First-principles data

Within r2SCAN+rVV10, Ta₄ReTe₁₀ (Cm) (+2% biaxial (001) strain at constant perpendicular cell length) is found to have an average nearest-neighbor distance ⟨dNN⟩ of 2.763 angstrom, a shortest Re nearest-neighbour distance of 2.696 angstrom and a maximum distance from Re to its first-shell neighbors of 2.739 angstrom.